Computed values

* (10-10)-oriented hcp Al surface, slab thickness = 14.8 Å: r2SCAN (remark: doubtful) density of states within about 0.2 eV of the Fermi level 0.430 states/eV per atom
* WMoSe4 in P-6m2, neutral Mo-on-W antisite, 24-atom cell, from the pure elements: PBE+D3(BJ) defect formation energy -0.39 eV
* In4GaSb2P3 in Cm: PBEsol volume 27.6 Å³ per atom
* rock-salt BaTe in Fm-3m, Sb dopant on a Te site, sublattice concentration 1/16: revPBE net spin moment of the cell 1 μB, largest spin moment on one atom 0.546 μB
* MnCl2 in Ccce: PBE+D3(BJ) largest spin moment on one atom 4.158 μB
* RhPt in R-3m, neutral antisite Pt on the Rh sublattice, supercell of 32 atoms: PBEsol mean outward shift of the defect site's first shell of neighbours 0.018 Å, largest shift of a host atom 0.021 Å
* (11-20)-oriented Ga2AlP2As surface in P3m1, slab thickness = 3.9 Å: MACE-MPA-0 (machine-learned potential) surface energy 0.65 J/m²
* TiO2-II in Pbcn: revPBE (remark: doubtful: it includes the strain energy of another functional's geometry) energy of formation -2.85 eV per atom [lab value: TiO2 (tetragonal (γ)): formation enthalpy = -944 kJ/mol (298 K)]